Simulation summary

Compound  Symmetry  System  Functional  Remark  Result
baddeleyite-type HfO$_{2}$  -  Ca–vacancy complex ($\mathrm{Ca_{Hf}}$–$\mathrm{V_{O}}$), O site with 3 Hf ligands, mean bond length 2.08 Å, net spin moment 0 μB when the charge is +2 and 1 μB when it is +1, metastable geometry at charge +1  HISS  one charge is never the lowest (negative U); such values missed their lab check  relaxation energy (charge +2, from the geometry of charge +1) 1.28 eV; Huang Rhys factor (charge +2, from the geometry of charge +1) 42; effective phonon energy (charge +2, along the +2/+1 configuration coordinate) 26 meV; relaxation energy (charge +1, from the geometry of charge +2) 1.24 eV; Huang Rhys factor (charge +1, from the geometry of charge +2) 40; effective phonon energy (charge +1, along the +2/+1 configuration coordinate) 26 meV
anatase TiO$_{2}$  I4$_{1}$/amd, #141  Zn-for-Ti substitution ($\mathrm{Zn_{Ti}}$), net magnetization 2 μB (q = +2), 1 μB (q = +1)  HISS  the same atoms are lower as another defect; from an extrapolated curve; such values missed their lab check  relaxation energy (charge +2, from the geometry of charge +1) 1.49 eV; Huang Rhys factor (charge +2, from the geometry of charge +1) 32
diamond cubic Si  Fd$\bar{3}$m, #227  S–Se complex ($\mathrm{S_{Si}}$–$\mathrm{Se_{Si}}$), net magnetization 0 μB (q = +2), 1 μB (q = +1)  DD-r²SCAN  such values missed their lab check  relaxation energy (charge +2, from the geometry of charge +1) 0.02 eV; Huang Rhys factor (charge +2, from the geometry of charge +1) 1.0; effective phonon energy (charge +2, along the +2/+1 configuration coordinate) 24 meV; relaxation energy (charge +1, from the geometry of charge +2) 0.02 eV; Huang Rhys factor (charge +1, from the geometry of charge +2) 0.99; effective phonon energy (charge +1, along the +2/+1 configuration coordinate) 24 meV
2H-AlN  -  Hf–vacancy complex ($\mathrm{Hf_{Al}}$–$\mathrm{V_{N}}$), net magnetization 1 μB (q = -1), 0 μB (q = -2)  r²SCAN  such values missed their lab check  relaxation energy (charge -1, from the geometry of charge -2) 0.64 eV; Huang Rhys factor (charge -1, from the geometry of charge -2) 11; effective phonon energy (charge -1, along the -1/-2 configuration coordinate) 49 meV; relaxation energy (charge -2, from the geometry of charge -1) 0.62 eV; Huang Rhys factor (charge -2, from the geometry of charge -1) 10; effective phonon energy (charge -2, along the -1/-2 configuration coordinate) 50 meV
beta-Si$_{3}$N$_{4}$  -  Ti–H complex ($\mathrm{Ti_{Si}}$–$\mathrm{H_{i}}$), spin magnetic moments of 1 and 0 μB in charge states 0 and -1, respectively, metastable in charge state -1  HISS  a lower electronic state was found; such values missed their lab check  relaxation energy (charge 0, from the geometry of charge -1) 1.00 eV; Huang Rhys factor (charge 0, from the geometry of charge -1) 19; effective phonon energy (charge 0, along the 0/-1 configuration coordinate) 45 meV; relaxation energy (charge -1, from the geometry of charge 0) 0.79 eV; Huang Rhys factor (charge -1, from the geometry of charge 0) 15; effective phonon energy (charge -1, along the 0/-1 configuration coordinate) 44 meV
corundum (Al$_{2}$O$_{3}$)  -  In-for-Al substitution ($\mathrm{In_{Al}}$), net magnetization 0 μB (q = 0), 1 μB (q = -1)  HISS  one charge is never the lowest (negative U); from an extrapolated curve; such values missed their lab check  relaxation energy (charge -1, from the geometry of charge 0) 1.65 eV; Huang Rhys factor (charge -1, from the geometry of charge 0) 35